loss of H⁺ from the neutral complex [Ti(C6H4O2)(OH)2(H2O)2] to give [Ti(C6H4O2)(OH)3(H2O)]⁻ in water, ligand, in any protonation state: catecholate by ωB97M-V/C-PCM//B3LYP-D4 with no outer waters and a literature proton hydration energy (remark: the same calculation in ωB97M-V/SMD missed its lab check) → pK_a at 25 °C 3.3
the aqueous equilibrium [NbOCl2(OH)(H2O)2] ⇌ [NbOCl2(OH)2(H2O)]⁻ + H⁺ by LC-ωPBE-D3(BJ)/SMD//B3LYP-D4 with no outer waters and a literature proton hydration energy (remark: the same calculation in ωB97M-V/SMD missed its lab check; the method's mean absolute error on like measurements is 4.1 log units) → pK_a at 25 °C 2.5
reaction of [GeCl3(OH)] with H2O in water to give [GeCl3(OH)2]⁻ and H⁺ by ωB97M-V/SMD//B3LYP-D4 with 12 explicit outer waters plus a DLPNO-CCSD(T) correction found without them (remark: the same calculation in ωB97M-V/SMD missed its lab check; the method's mean absolute error on like measurements is 1.9 log units; a structure keeps a stray imaginary mode) → pK_a at 25 °C -0.1
dissociation of aqueous [MoO2(O2)(H2O)2] into [MoO2(O2)(OH)]⁻, H⁺ and H2O, ligand, in any protonation state: peroxide by ωB97M-V/SMD//B3LYP-D4 with 12 explicit outer waters plus a DLPNO-CCSD(T) correction found without them (remark: the same calculation in ωB97M-V/SMD missed its lab check; the method's mean absolute error on like measurements is 1.9 log units) → pK_a at 25 °C 3.5
loss of H⁺ from the neutral complex [HfF3(OH)(H2O)2] to give [HfF3(OH)2(H2O)]⁻ in water by DLPNO-CCSD(T)/CBS//B3LYP-D4 plus ωB97M-V/SMD solvation with no outer waters and a literature proton hydration energy (remark: the same calculation in ωB97M-V/SMD missed its lab check; the method's mean absolute error on like measurements is 4.4 log units) → pK_a at 25 °C 6.3
dissociation C6H6O ⇌ C6H5O⁻ + H⁺ in water, ligand, in any protonation state: phenolate by r2SCAN-D4/SMD//B3LYP-D4 with no outer waters and a literature proton hydration energy (remark: the same calculation in ωB97M-V/SMD missed its lab check; the method's mean absolute error on like measurements is 3.4 log units) → pK_a at 25 °C 15.0
proton dissociation step [Ru(NH3)5(H2O)]^2+ <=> [Ru(NH3)5(OH)]^+ + H^+ in water by ωB97M-V/SMD//B3LYP-D4 with 12 explicit outer waters (remark: this method missed its lab check; the method's mean absolute error on like measurements is 1.6 log units) → pK_a at 25 °C 9.6, standard reaction free energy ΔG° at 25 °C 54.9 kJ/mol
aqueous-phase conversion of [WO2(C2H4NO2)(OH)2]⁻ to [WO3(C2H4NO2)(OH)]²⁻ with release of H⁺, ligand, in any protonation state: glycinate by LC-ωPBE-D3(BJ)/SMD//B3LYP-D4 with no outer waters and a literature proton hydration energy (remark: the same calculation in ωB97M-V/SMD missed its lab check; the method's mean absolute error on like measurements is 4.1 log units) → pK_a at 25 °C 15.2
loss of H⁺ from the neutral complex [Sb(OH)5(H2O)] to give [Sb(OH)6]⁻ in water by ωB97M-V/SMD//B3LYP-D4 with 12 explicit outer waters plus a DLPNO-CCSD(T) correction found without them (remark: the same calculation in ωB97M-V/SMD missed its lab check; the method's mean absolute error on like measurements is 1.9 log units) → pK_a at 25 °C 3.6
loss of H⁺ from the neutral complex [Cu(C5H7O2)(H2O)] to give [Cu(C5H7O2)(OH)]⁻ in water, ligand, in any protonation state: acetylacetonate by ωB97M-V/SMD//B3LYP-D4 with 12 explicit outer waters (remark: this method missed its lab check; the method's mean absolute error on like measurements is 1.6 log units) → pK_a at 25 °C 10.0, standard reaction free energy ΔG° at 25 °C 57.3 kJ/mol
aqueous-phase conversion of [Pd(OH)3(H2O)]⁻ to [Pd(OH)4]²⁻ with release of H⁺ by ωB97M-V/C-PCM//B3LYP-D4 with no outer waters and a literature proton hydration energy (remark: the same calculation in ωB97M-V/SMD missed its lab check) → pK_a at 25 °C 16.3
loss of H⁺ from the neutral complex [Si(C3H3O4)(OH)3] to give [Si(C3H2O4)(OH)3]⁻ in water, ligand, in any protonation state: malonate by ωB97M-V/C-PCM//B3LYP-D4 with no outer waters and a literature proton hydration energy (remark: the same calculation in ωB97M-V/SMD missed its lab check) → pK_a at 25 °C 2.4
acid dissociation [Y(HO2)2(H2O)5]⁺(aq) ⇌ [Y(HO2)2(OH)(H2O)3](aq) + H2O + H⁺(aq), ligand, in any protonation state: peroxide by ωB97M-V/SMD//B3LYP-D4 with 12 explicit outer waters plus a DLPNO-CCSD(T) correction found without them (remark: the same calculation in ωB97M-V/SMD missed its lab check; the method's mean absolute error on like measurements is 1.9 log units) → pK_a at 25 °C 8.4
formation of neutral [Ru(C6H4O2)(OH)(H2O)3] and H⁺ from the [Ru(C6H4O2)(H2O)4]⁺ cation in water, ligand, in any protonation state: catecholate by r2SCAN-D4/SMD//B3LYP-D4 with 12 explicit outer waters (remark: the same calculation in ωB97M-V/SMD missed its lab check; the method's mean absolute error on like measurements is 2.6 log units) → pK_a at 25 °C 3.2
aqueous equilibrium [Bi(NH3)2(H2O)6]³⁺ ⇌ [Bi(NH3)2(OH)(H2O)3]²⁺ + 2 H2O + H⁺ by ωB97M-V/C-PCM//B3LYP-D4 with no outer waters and a literature proton hydration energy (remark: the same calculation in ωB97M-V/SMD missed its lab check) → pK_a at 25 °C -6.2
acid dissociation [Si(OH)3(H2O)2]⁺(aq) ⇌ [Si(OH)4](aq) + H2O + H⁺(aq) by r2SCAN-D4/SMD//B3LYP-D4 with 12 explicit outer waters (remark: the same calculation in ωB97M-V/SMD missed its lab check; the method's mean absolute error on like measurements is 2.6 log units) → pK_a at 25 °C -7.6
aqueous equilibrium [Cd(OH)3(H2O)2]⁻ ⇌ [Cd(OH)4]²⁻ + H2O + H⁺ by PBE0-D3(BJ)/SMD//B3LYP-D4 with 12 explicit outer waters (remark: the same calculation in ωB97M-V/SMD missed its lab check; the method's mean absolute error on like measurements is 2.2 log units) → pK_a at 25 °C 12.5
loss of H⁺ from the monoanion C4H6NO4⁻ to form the dianion C4H5NO4²⁻ in water, ligand, in any protonation state: L-aspartate by ωB97M-V/SMD//B3LYP-D4 with no outer waters and a literature proton hydration energy (remark: this method missed its lab check; the method's mean absolute error on like measurements is 3.0 log units) → pK_a at 25 °C 11.4, standard reaction free energy ΔG° at 25 °C 65.0 kJ/mol
the aqueous equilibrium [Cd(NO3)(H2O)5]⁺ ⇌ [Cd(NO3)(OH)(H2O)4] + H⁺, ligand, in any protonation state: nitrate by LC-ωPBE-D3(BJ)/SMD//B3LYP-D4 with no outer waters and a literature proton hydration energy (remark: the same calculation in ωB97M-V/SMD missed its lab check; the method's mean absolute error on like measurements is 4.1 log units) → pK_a at 25 °C 14.8
the aqueous equilibrium [Zn(H3SiO4)(H2O)5]⁺ ⇌ [Zn(H3SiO4)(OH)(H2O)4] + H⁺, ligand, in any protonation state: silicate by r2SCAN-D4/SMD//B3LYP-D4 with no outer waters and a literature proton hydration energy (remark: the same calculation in ωB97M-V/SMD missed its lab check; the method's mean absolute error on like measurements is 4.0 log units) → pK_a at 25 °C 9.2
the aqueous equilibrium [GeF2(OH)3]⁻ + H2O ⇌ [GeF2(OH)4]²⁻ + H⁺ by r2SCAN-D4/SMD//B3LYP-D4 with no outer waters and a literature proton hydration energy (remark: the same calculation in ωB97M-V/SMD missed its lab check; the method's mean absolute error on like measurements is 4.0 log units) → pK_a at 25 °C 17.7
the aqueous equilibrium [WO(C4H4O6)(OH)2(H2O)] ⇌ [WO2(C4H4O6)(OH)]⁻ + H2O + H⁺, ligand, in any protonation state: L-tartrate by PBE0-D3(BJ)/SMD//B3LYP-D4 with no outer waters and a literature proton hydration energy (remark: the same calculation in ωB97M-V/SMD missed its lab check; the method's mean absolute error on like measurements is 4.1 log units) → pK_a at 25 °C -0.5
the aqueous equilibrium [Ni(C2H3O2)(H2O)5]⁺ ⇌ [Ni(C2H3O2)(OH)(H2O)4] + H⁺, ligand, in any protonation state: acetate by r2SCAN-D4/SMD//B3LYP-D4 with no outer waters and a literature proton hydration energy (remark: the same calculation in ωB97M-V/SMD missed its lab check; the method's mean absolute error on like measurements is 4.0 log units) → pK_a at 25 °C 12.4
the aqueous equilibrium CH3N4⁺ ⇌ CH2N4 + H⁺, ligand, in any protonation state: tetrazolate by ωB97M-V/SMD//B3LYP-D4 with no outer waters and a literature proton hydration energy (remark: this method missed its lab check; the method's mean absolute error on like measurements is 3.0 log units) → pK_a at 25 °C -7.9, standard reaction free energy ΔG° at 25 °C -44.9 kJ/mol